YPtZnAl2 (#107) by r2SCAN => plasma frequency 5.37 eV, rms Fermi velocity 6.87 ×10⁵ m/s, resistivity times mean free path 12.3 ×10⁻¹⁶ Ω m², lowest plasma frequency 4.86 eV, highest plasma frequency 5.61 eV, resistivity times mean free path along best axis 11.1 ×10⁻¹⁶ Ω m²
In2BiSb (#122) by HSE06 => calculated band gap 0.00 eV
La4Rh2I (#166) by r2SCAN+rVV10 => electrons per atom (filled shells, La 5d) 2.0, band centre from the Fermi level (filled shells, La 5d) -2.12 eV, electrons per atom (filled shells, La 4f) 0.2, band centre from the Fermi level (filled shells, La 4f) -2.44 eV, electrons per atom (filled shells, Rh 4d) 8.3, band centre from the Fermi level (filled shells, Rh 4d) -2.94 eV
ordered PbZr0.5Ti0.5O3 (#8) by r2SCAN => hydrostatic bulk modulus 112 GPa [expt.: PbZr0.5Ti0.5O3 (alloy): bulk modulus 76 GPa (ceramic, sample possibly porous)]
Ca2P2O7 (P21/c) by r2SCAN => electrons per atom (filled shells, P 3p) 1.1, band centre from the valence band top (filled shells, P 3p) -4.89 eV, electrons per atom (filled shells, O 2p) 5.1, band centre from the valence band top (filled shells, O 2p) -2.47 eV
Ag2Cu(NO3)4 (#2) by r2SCAN => elastic constant (C45) 1.4 GPa, elastic constant (C46) -1.0 GPa, elastic constant (C56) -4.6 GPa
Sr2PbI6 (C2/m) by r2SCAN+rVV10 => electron mass (along b) 0.28 m_e, electron mass (at 3° from the normal to the ab plane) 2.3 m_e, electron mass (at 3° from a) 17 m_e
Na4AlV3O8 (#12) by r2SCAN+U shifted to the HSE06 gap => refractive index at long wavelengths 1.91, electronic permittivity 3.67, refractive index at 589 nm 1.99, birefringence at long wavelengths 0.251, birefringence at 589 nm 0.357, Abbe number 11
Ca3La2Pd4 (P21/c) by r2SCAN => formation energy -0.71 eV per atom
ordered Ba3GeI1.5Cl0.5 (#12) by r2SCAN+rVV10 => electrons per atom (filled shells, Ba 5p) 6.0, band centre from the Fermi level (filled shells, Ba 5p) -14.14 eV, electrons per atom (filled shells, Ge 4s) 1.7, band centre from the Fermi level (filled shells, Ge 4s) -6.75 eV, electrons per atom (filled shells, Ge 4p) 4.5, band centre from the Fermi level (filled shells, Ge 4p) -0.51 eV
KPd2P2 (#12) by r2SCAN => states at the Fermi level 0.27 per eV per atom
YZn5 (#191) by r2SCAN => bulk modulus 92 GPa
PdSiSe3 (#12) by r2SCAN+rVV10 => volume 23.9 Å³ per atom
Sm5Ru2 (#15), 99Ru Mössbauer effect by r2SCAN => isomer shift against Ru metal (Ru) 0.22 mm/s, quadrupole coupling (Ru) 0.44 mm/s, field gradient Vzz (Ru) 5.69 ×10²¹ V/m², field gradient's asymmetry (Ru) 0.77
LiAgHgI4 (#82) by r2SCAN+rVV10 => bulk modulus 17 GPa
CuZn2WO6 (P1) by r2SCAN+U => net magnetic moment 0.00 μB per atom